Simulation summary

Mo(CH$_2$CHCHCH$_2$)$_3$ adsorbate on Mo(110)
functional: r2SCAN+rVV10//rev-vdW-DF2
remark: the same calculation in rev-vdW-DF2 missed its lab check; some starts fell apart, so it may be short-lived
E$_{ad}$ (negative = bound): -6.93 eV
E$_f$ [reference phases: Mo(s), CH$_4$(g), H$_2$(g)]: 8.54 eV

HCl on an a-Si$_3$N$_4$ slab with 4.3 F and 4.3 NH groups per nm², coverage 0.86 per nm², intact
functional: r2SCAN+rVV10
remark: not checked against measurements; one small patch, and a learned potential made the glass; the surface is metastable, as it has a lower form
energy of adsorption, negative when adsorption is favorable: -0.48 eV

SiH$_4$ on Cl-terminated Si(111), all top-layer Si dangling bonds capped by Cl, coverage 0.87 per nm², intact
functional: rev-vdW-DF2//r2SCAN+rVV10
remark: not checked against measurements
energy of adsorption, negative when adsorption is favorable: -0.14 eV

PH$_3$ adsorbed on α-cristobalite SiO$_2$(101) with 2.4 –OSi(CH3)3 and 2.4 –OH per nm², coverage 0.61 per nm², intact
functional: r2SCAN+rVV10
remark: not checked against measurements; one of several forms of this termination
energy of adsorption, negative when adsorption is favorable: -0.34 eV

O$_3$ on clean GaAs(110), coverage 0.74 per nm², intact
functional: ωB97M-V//r2SCAN+rVV10
remark: the same calculation in r2SCAN+rVV10 missed its lab check; at best metastable, as a reacted form is lower in r2SCAN+rVV10; a bond of the surface opens
energy of adsorption, negative when adsorption is favorable: -2.60 eV

HNEt2 adsorbed on hydroxylated α-Al2O3(0001), with 15.3 bridging OH per nm², coverage 0.73 per nm², intact
functional: RPBE-D3//r2SCAN+rVV10
remark: not checked against measurements
energy of adsorption, negative when adsorption is favorable: -0.76 eV

Al(CH2CHCH2)(CH3)2 adsorbed on Al/Ir-terminated IrAl(110)
functional: rev-vdW-DF2
remark: this method missed its lab check; some starts fell apart, so it may be short-lived
E$_{ad}$ (negative = bound): -2.82 eV
E$_f$ [reference phases: Al(s), CH$_4$(g), H$_2$(g)]: 1.79 eV

Si-terminated MoSi$_2$(10$\bar{1}$1) slab (hexagonal bulk structure) with CH$_3$CH$_2$CH$_3$ adsorbed
functional: rev-vdW-DF2
remark: this method missed its lab check
E$_{ad}$ (negative = bound): -0.33 eV
energy of formation from CH$_4$(g) and H$_2$(g): 1.00 eV

Al(Me-amd)(CH3)2 adsorbed on Cu(111), Me-amd: N,N'-dimethylacetamidinate
functional: optB88-vdW//rev-vdW-DF2
remark: the same calculation in rev-vdW-DF2 missed its lab check
E$_{ad}$ (negative = bound): -1.07 eV
formation energy relative to Al(s), CH$_4$(g), NH$_3$(g) and H$_2$(g): 3.23 eV

SF$_6$ adsorbed on hydroxylated monoclinic HfO$_2$($\bar{1}$11), with 2.3 terminal OH, 2.3 bridging OH and 2.3 H$_2$O per nm², coverage 0.76 per nm², intact
functional: rev-vdW-DF2//r2SCAN+rVV10
remark: not checked against measurements
energy of adsorption, negative when adsorption is favorable: -0.23 eV

HCl/monolayer WSe$_2$, freestanding, coverage 0.66 per nm², intact
functional: RPA+rSE@PBEsol//r2SCAN+rVV10
remark: not checked against measurements
energy of adsorption, negative when adsorption is favorable: -0.14 eV

SiCl$_4$ adsorbed on the Ni/Si termination of NiSi(111)
functional: RPBE//rev-vdW-DF2
remark: the same calculation in rev-vdW-DF2 missed its lab check
E$_{ad}$ (negative = bound): 0.24 eV
formation energy taking HCl(g), SiH$_4$(g) and H$_2$(g) as reference states: -2.51 eV

cyclo[CH2CH2CH2CH2CH2CH2] adsorbed on Mo/N-terminated β-Mo2N(001)
functional: RPBE//rev-vdW-DF2
remark: the same calculation in rev-vdW-DF2 missed its lab check
E$_{ad}$ (negative = bound): 0.39 eV
energy of formation from CH$_4$(g) and H$_2$(g): 5.10 eV

AlH3(N(CH3)3) adsorbed on Ir(111)
functional: r2SCAN+rVV10//rev-vdW-DF2
remark: the same calculation in rev-vdW-DF2 missed its lab check
E$_{ad}$ (negative = bound): -5.29 eV
formation energy relative to Al(s), CH$_4$(g), NH$_3$(g) and H$_2$(g): -2.36 eV

CoI$_2$ adsorbed on the Co/Si termination of CoSi(100)
functional: r2SCAN+rVV10//rev-vdW-DF2
remark: the same calculation in rev-vdW-DF2 missed its lab check; the slab's lower magnetic state isn't used
E$_{ad}$ (negative = bound): -4.00 eV
E$_f$ [reference phases: Co(s), HI(g), H$_2$(g)]: -3.48 eV

RuCpEt(CO)2 adsorbed on bare TiN(100), coverage 0.86 per nm², intact
functional: r2SCAN+rVV10
remark: this method missed its lab check
energy of adsorption, negative when adsorption is favorable: -1.76 eV

AlH(CH$_3$)Cl on the Al-terminated (001) surface of θ-phase CuAl$_2$
functional: r2SCAN+rVV10//rev-vdW-DF2
remark: the same calculation in rev-vdW-DF2 missed its lab check
E$_{ad}$ (negative = bound): -1.95 eV
formation energy relative to Al(s), CH$_4$(g), HCl(g) and H$_2$(g): -1.89 eV

TaCl$_5$ + clean bixbyite Y$_2$O$_3$(111) system, coverage 0.52 per nm², intact
functional: rev-vdW-DF2//r2SCAN+rVV10
remark: not checked against measurements
energy of adsorption, negative when adsorption is favorable: -3.67 eV

AlEt3 adsorbed on 4H-SiC(0001), with one H on each top Si atom, coverage 1.02 per nm², intact
functional: r2SCAN+rVV10
remark: not checked against measurements; counts from the monomer, though the vapour can be largely dimers
energy of adsorption, negative when adsorption is favorable: -0.57 eV

Si(OEt)4 adsorbed on bare Si0.5Ge0.5(100), with buckled dimers (p(2×2)), coverage 0.82 per nm², intact
functional: RPBE-D3//r2SCAN+rVV10
remark: the same calculation in r2SCAN+rVV10 missed its lab check; one random arrangement of the alloy
energy of adsorption, negative when adsorption is favorable: -1.13 eV

NH3 adsorbed on GaN(0001), with NH2 on three in four of the top Ga atoms and NH3 on the rest, coverage 0.95 per nm², intact
functional: r2SCAN+rVV10
remark: not checked against measurements; the slab has an unscreened polarization field
energy of adsorption, negative when adsorption is favorable: -0.29 eV

Ru(MeCp)2 adsorbed on Ru(0001)
functional: rev-vdW-DF2
remark: this method missed its lab check
E$_{ad}$ (negative = bound): -1.30 eV
E$_f$ [reference phases: Ru(s), CH$_4$(g), H$_2$(g)]: 11.58 eV

CH3CHCH2 adsorbed on Ru/Si-terminated CsCl-type RuSi(110)
functional: rev-vdW-DF2
remark: this method missed its lab check
E$_{ad}$ (negative = bound): -0.93 eV
energy of formation from CH$_4$(g) and H$_2$(g): 1.90 eV

PF3 adsorbed on Rh(111) precovered with 6.0 Cl per nm², 1.01 nm² cell
functional: RPBE//rev-vdW-DF2
remark: the same calculation in rev-vdW-DF2 missed its lab check on clean surfaces
E$_{ad}$ (negative = bound): -0.74 eV
change in adsorption energy relative to the clean surface (positive = weaker binding): 0.46 eV

SiH$_3$F on the silicon-terminated (021) surface of C49-phase TiSi$_2$ (lattice parameters a < c < b)
functional: rev-vdW-DF2
remark: this method missed its lab check
E$_{ad}$ (negative = bound): -0.37 eV
formation energy taking HF(g), SiH$_4$(g) and H$_2$(g) as reference states: -1.47 eV